DFT results

r2SCAN on HSE06 geometries run on wurtzite gallium mononitride [P63mc], Ta-for-Ga substitution, charge +1, spin 1/2, about Cs symmetry, nucleus: Ga with 4 N at 1.94 to 1.98 Å, 3.31 Å from the atom with the most spin (remark: the isotropic part lacks core polarization; in a test radical the isotropic part was over 25% off the all-electron value) finished: A_iso(⁶⁹Ga) = 146 MHz, b(⁶⁹Ga) (axial hf term, A∥ = a + 2b) = 5.61 MHz